Simulation summary

Q: What does DFT (PBE) give for hexagonal CaNi₄B in P6/mmm?
A: The shear modulus is 61 GPa and the Young's modulus is 159 GPa.

Task: estimate the r2SCAN+rVV10 result for orthorhombic RbIBr₂ (rubidium dibromoiodide) in Pnma.
Answer: shear modulus 6 GPa and Young's modulus 16 GPa

Q: What does r2SCAN meta-GGA give for monoclinic GdBiF₆ in P2₁/m?
A: The shear modulus is 42 GPa and the Young's modulus is 112 GPa.

Task: estimate the r2SCAN+rVV10 result for tetragonal SrGdBi in I4/mmm.
Answer: shear modulus 24 GPa and Young's modulus 61 GPa